First-principles data

We ran r2SCAN meta-GGA on Pd₂RuTi₃ [P4/mmm] and found that its plasma frequency is 3.78 eV, its rms Fermi velocity is 3.70 ×10⁵ m/s, its resistivity times mean free path is 13.4 ×10⁻¹⁶ Ω m², its lowest plasma frequency is 1.33 eV, its highest plasma frequency is 4.53 eV and its resistivity times mean free path along best axis is 9.46 ×10⁻¹⁶ Ω m².
We ran r2SCAN meta-GGA on AgYO [P4/nmm] and found that its plasma frequency is 1.62 eV, its rms Fermi velocity is 4.67 ×10⁵ m/s, its resistivity times mean free path is 101 ×10⁻¹⁶ Ω m², its lowest plasma frequency is 0.66 eV, its highest plasma frequency is 1.93 eV and its resistivity times mean free path along best axis is 75.0 ×10⁻¹⁶ Ω m².
We ran r2SCAN meta-GGA on Ti₂NiS₄ [C2/m] and found that its plasma frequency is 2.07 eV, its rms Fermi velocity is 2.94 ×10⁵ m/s, its resistivity times mean free path is 36.0 ×10⁻¹⁶ Ω m², its lowest plasma frequency is 1.92 eV, its highest plasma frequency is 2.19 eV and its resistivity times mean free path along best axis is 31.1 ×10⁻¹⁶ Ω m².
We ran r2SCAN meta-GGA on Ru₅V₂As [Pbam] and found that its plasma frequency is 2.57 eV, its rms Fermi velocity is 3.09 ×10⁵ m/s, its resistivity times mean free path is 24.0 ×10⁻¹⁶ Ω m², its lowest plasma frequency is 2.18 eV, its highest plasma frequency is 2.77 eV and its resistivity times mean free path along best axis is 20.4 ×10⁻¹⁶ Ω m².
When ZnCu₄ [C2/m] is calculated with r2SCAN meta-GGA, the plasma frequency is 8.83 eV, the rms Fermi velocity is 11.2 ×10⁵ m/s, the resistivity times mean free path is 7.26 ×10⁻¹⁶ Ω m², the lowest plasma frequency is 8.59 eV, the highest plasma frequency is 9.12 eV and the resistivity times mean free path along best axis is 6.92 ×10⁻¹⁶ Ω m².
When Y2Pd4ZnGa3 [P-4m2] is calculated with r2SCAN meta-GGA, the plasma frequency is 4.73 eV, the rms Fermi velocity is 5.68 ×10⁵ m/s, the resistivity times mean free path is 13.1 ×10⁻¹⁶ Ω m², the lowest plasma frequency is 3.81 eV, the highest plasma frequency is 5.13 eV and the resistivity times mean free path along best axis is 10.9 ×10⁻¹⁶ Ω m².
When Ru₁₉Dy₅P₁₂ [P-62m] is calculated with r2SCAN meta-GGA, the plasma frequency is 2.04 eV, the rms Fermi velocity is 2.40 ×10⁵ m/s, the resistivity times mean free path is 30.2 ×10⁻¹⁶ Ω m², the lowest plasma frequency is 1.29 eV, the highest plasma frequency is 3.02 eV and the resistivity times mean free path along best axis is 14.0 ×10⁻¹⁶ Ω m².
When Zn₂Au₄Cu₃ [C2/m] is calculated with r2SCAN meta-GGA, the plasma frequency is 7.57 eV, the rms Fermi velocity is 11.6 ×10⁵ m/s, the resistivity times mean free path is 10.3 ×10⁻¹⁶ Ω m², the lowest plasma frequency is 6.85 eV, the highest plasma frequency is 8.14 eV and the resistivity times mean free path along best axis is 8.99 ×10⁻¹⁶ Ω m².
When MnVYGe₂ [I-4m2] is calculated with r2SCAN meta-GGA, the plasma frequency is 2.42 eV, the rms Fermi velocity is 2.37 ×10⁵ m/s, the resistivity times mean free path is 22.2 ×10⁻¹⁶ Ω m², the lowest plasma frequency is 2.29 eV, the highest plasma frequency is 2.48 eV and the resistivity times mean free path along best axis is 21.3 ×10⁻¹⁶ Ω m².
When SrNbNiAs2 [I-4m2] is calculated with r2SCAN meta-GGA, the plasma frequency is 2.37 eV, the rms Fermi velocity is 2.54 ×10⁵ m/s, the resistivity times mean free path is 23.6 ×10⁻¹⁶ Ω m², the lowest plasma frequency is 1.82 eV, the highest plasma frequency is 2.60 eV and the resistivity times mean free path along best axis is 20.5 ×10⁻¹⁶ Ω m².
When Ca2Pd3Ga9 [C2/c] is calculated with r2SCAN meta-GGA, the plasma frequency is 3.41 eV, the rms Fermi velocity is 7.20 ×10⁵ m/s, the resistivity times mean free path is 32.1 ×10⁻¹⁶ Ω m², the lowest plasma frequency is 2.89 eV, the highest plasma frequency is 3.66 eV and the resistivity times mean free path along best axis is 27.6 ×10⁻¹⁶ Ω m².
When IrTi₆Te₂ [P-62m] is calculated with r2SCAN meta-GGA, the plasma frequency is 2.80 eV, the rms Fermi velocity is 2.65 ×10⁵ m/s, the resistivity times mean free path is 17.9 ×10⁻¹⁶ Ω m², the lowest plasma frequency is 1.71 eV, the highest plasma frequency is 4.20 eV and the resistivity times mean free path along best axis is 8.02 ×10⁻¹⁶ Ω m².